- wurtzite AlN [P63mc], C on N's site next to Li on Al's site, charge -2, spin 1/2, about C3v symmetry, nucleus: Al with 4 N at 1.83 to 1.91 Å, 4.88 Å from the atom with the most spin, mean of 3 alike: DD-PBE0 on HSE06 geometries ²⁷Al nuclear quadrupole coupling constant (NQCC) -5.75 MHz, N↑ − N↓ in the atom's Voronoi cell 0.002 electrons
- theta-aluminum(III) oxide, Si-H pair (Si_Al–H_i), charge +1, spin 1/2, on the Al site with 4 O at a mean 1.77 Å, about C1 symmetry, nucleus: Al with 6 O at 1.86 to 1.99 Å, 4.0 Å from the atom with the most spin: PBEsol on HSE06 geometries (remark: this charge is never the stable one) ²⁷Al nuclear quadrupole coupling constant (NQCC) 3.49 MHz, N↑ − N↓ in the atom's Voronoi cell 0.007 electrons